Calculations on YHCl2 [P6_3/mmc, hexagonal] (-0.5% uniaxial strain along [1-100]) with DD-RSH-CAM yield a theoretical band gap of 6.62 eV.